{"formula": "pristine surface of amorphous Al2O3", "case": "C atom (bonded to 3 H and Al; one of 2 alike) of intact adsorbed AlMe3, surface coverage 0.90 nm⁻²", "xc": "PBEsol ΔSCF on r2SCAN+rVV10 geometries", "remark": "its lab check passed, but had no case like this; one small patch, and a learned potential made the glass; at best metastable, as a reacted form is lower", "E_B(C 1s) (adsorbate-free surface E_vac = 0, calibrated to one experimental line) [eV]": 289.03}
{"formula": "β-Si3N4 (0001) surface holding 6.0 F atoms and 6.0 NH species per nm²", "case": "C atom (bonded to 2 H, C and Al; one of 3 alike) of intact adsorbed AlEt3, surface coverage 0.67 nm⁻²", "xc": "PBEsol ΔSCF on r2SCAN+rVV10 geometries", "remark": "its lab check passed, but had no case like this; at best metastable, as a reacted form is lower", "E_B(C 1s) (adsorbate-free surface E_vac = 0, calibrated to one experimental line) [eV]": 288.30}
{"formula": "GaN(0001), with OH on three in four of the top Ga atoms and H2O on the rest", "case": "C atom (in C6H8N, which has no bond to the surface; bonded to H and 2 C; one of 5 alike) of reacted aniline (turned into C6H8N (with H from the slab, with no bond to the surface)), coverage 0.95 per nm²", "xc": "HSE06 ΔSCF on r2SCAN+rVV10 geometries", "remark": "its lab check passed, but had no case like this; the slab has an unscreened polarization field; the surface is metastable, as it has a lower form; the slab's own field lowers the top's lines by roughly 0.2 eV against the substrate's; other products may be lower", "E_B(C 1s) (adsorbate-free surface E_vac = 0, calibrated to one experimental line) [eV]": 290.36}
{"formula": "H-covered Ru(0001) (θ = 1 ML, fcc sites)", "case": "C atom (bonded to 2 H, N and C) of intact adsorbed (3-aminopropyl)triethoxysilane, surface coverage 0.63 nm⁻²", "xc": "PBEsol ΔSCF on r2SCAN+rVV10 geometries", "remark": "its lab check passed, but had no case like this; at best metastable, as a reacted form is lower", "C 1s binding energy (referenced to the Fermi level, calibrated to one measured line) [eV]": 285.54}
{"formula": "amorphous HfO2 with 6.7 OH groups/nm²", "case": "C atom (in a molecule with no bond to the surface; bonded to O and Mo; one of 6 alike) of intact adsorbed Mo(CO)6, surface coverage 0.84 nm⁻²", "xc": "HSE06 ΔSCF on r2SCAN+rVV10 geometries", "remark": "its lab check passed, but had no case like this; one small patch, and a learned potential made the glass; less sure, as electrons probably drifted into a level that the hole pulls down", "E_B(C 1s) (adsorbate-free surface E_vac = 0, calibrated to one experimental line) [eV]": 292.95}
{"formula": "H-terminated Ge(100)-(2×1) (one H per dimer atom)", "case": "C atom (in C2H5; bonded to 2 H and C, and to Ge of the surface) of the adsorbed product of the step Ge-H* + ZnEt2 → Ge-Et* + ZnHEt, surface coverage 0.78 nm⁻²", "xc": "PBEsol ΔSCF on r2SCAN+rVV10 geometries", "remark": "the product may have lower forms", "E_B(C 1s) (adsorbate-free surface E_vac = 0, calibrated to one experimental line) [eV]": 288.78}
{"formula": "α-cristobalite SiO2(101) surface with 4.9 OCH3 groups per nm²", "case": "C atom (in C6H6N; bonded to 2 C and N) of reacted aniline (split into C7H9N (with CH3 from the slab, with no bond to the surface) and H (on O)), surface coverage 0.61 nm⁻²", "xc": "PBEsol ΔSCF on r2SCAN+rVV10 geometries", "remark": "its lab check passed, but had no case like this; other products may be lower", "E_B(C 1s) (adsorbate-free surface E_vac = 0, calibrated to one experimental line) [eV]": 290.36}
{"formula": "uncovered (110) face of molybdenum", "case": "C atom (bonded to 3 H and O; one of 4 alike) of intact adsorbed Ti(OMe)4, surface coverage 0.89 nm⁻²", "xc": "r2SCAN ΔSCF on r2SCAN+rVV10 geometries", "remark": "its lab check passed, but had no case like this", "C 1s binding energy (referenced to the Fermi level, calibrated to one measured line) [eV]": 286.27}
{"formula": "bare Ir(111)", "case": "C atom (in C2H6Al; bonded to 3 H and Al) of the adsorbed product of the step AlHMe2 → AlMe2* + H*, coverage 0.98 per nm²", "xc": "RPBE ΔSCF on r2SCAN+rVV10 geometries", "remark": "its lab check passed, but had no case like this; the product may have lower forms", "C 1s binding energy (referenced to the Fermi level, calibrated to one measured line) [eV]": 283.36}
{"formula": "TiN(111) slab capped by a complete O plane in place of the next N plane, with one O–H bond per three capping O atoms", "case": "C atom (in C2H5Zn; bonded to 2 H, C and Zn) of the adsorbed product of the step O-H* + ZnEt2 → O-ZnEt* + C2H6, surface coverage 1.08 nm⁻²", "xc": "r2SCAN ΔSCF on r2SCAN+rVV10 geometries", "remark": "its lab check passed, but had no case like this; an idealized termination; the product may have lower forms; the hole is probably overscreened in this small cell", "C 1s binding energy (referenced to the Fermi level, calibrated to one measured line) [eV]": 284.60}
{"formula": "chlorine-passivated Si0.5Ge0.5(100)-2×1 surface (one Cl on each dimer atom)", "case": "C atom (in C2H5; bonded to 3 H and C) of reacted AlEt3 (split into C4H10AlCl (with Cl from the slab, with no bond to the surface) and C2H5 (on Si)), surface coverage 0.82 nm⁻²", "xc": "PBEsol ΔSCF on r2SCAN+rVV10 geometries", "remark": "its lab check passed, but had no case like this; one random arrangement of the alloy; other products may be lower", "E_B(C 1s) (adsorbate-free surface E_vac = 0, calibrated to one experimental line) [eV]": 289.65}
{"formula": "clean GaAs(110) slab", "case": "C atom (bonded to H and 2 C) of intact adsorbed hexafluoroacetylacetone (enol), surface coverage 0.74 nm⁻²", "xc": "PBEsol ΔSCF on r2SCAN+rVV10 geometries", "remark": "its lab check passed, but had no case like this", "E_B(C 1s) (adsorbate-free surface E_vac = 0, calibrated to one experimental line) [eV]": 289.03}
{"formula": "unpassivated Si(111) surface in the 2×2 adatom–rest-atom structure", "case": "C atom (in C5H7O2; bonded to H and 2 C) of reacted acetylacetone (enol) (split into C5H7O2 (on Si) and H (on Si)), surface coverage 0.65 nm⁻²", "xc": "PBEsol ΔSCF on r2SCAN+rVV10 geometries", "remark": "the real surface's full reconstruction is left out; other products may be lower; less sure, as electrons probably drifted into a level that the hole pulls down", "E_B(C 1s) (adsorbate-free surface E_vac = 0, calibrated to one experimental line) [eV]": 289.65}
{"formula": "bare Pt(111)", "case": "C atom (in C3NiO3; bonded to O and Ni) of the adsorbed product of the step Ni(CO)4 → Ni(CO)3* + CO*, coverage 0.94 per nm²", "xc": "r2SCAN ΔSCF on r2SCAN+rVV10 geometries", "remark": "its lab check passed, but had no case like this; the program warned about the relaxation's electronic state; the product may have lower forms", "C 1s binding energy (referenced to the Fermi level, calibrated to one measured line) [eV]": 286.07}
{"formula": "uncovered (110) face of copper", "case": "C atom (in C2H5; bonded to 2 H and C, and to 2 Cu of the surface) of the adsorbed product of the step ZnEt2 → ZnEt* + Et*, surface coverage 0.93 nm⁻²", "xc": "r2SCAN ΔSCF on r2SCAN+rVV10 geometries", "remark": "its lab check passed, but had no case like this; the product may have lower forms", "C 1s binding energy (referenced to the Fermi level, calibrated to one measured line) [eV]": 283.43}
{"formula": "hydroxylated monoclinic ZrO2(-111) surface (4.5 bridging OH/nm²)", "case": "C atom (bonded to H, 2 C and Hf; one of 2 alike) of intact adsorbed HfCp(NMe2)3, surface coverage 0.75 nm⁻²", "xc": "r2SCAN ΔSCF on r2SCAN+rVV10 geometries", "remark": "its lab check passed, but had no case like this; partly dissociated, with a bond stretched by over 18%; at best metastable, as a reacted form is lower; a bond of the surface opens", "E_B(C 1s) (adsorbate-free surface E_vac = 0, calibrated to one experimental line) [eV]": 288.32}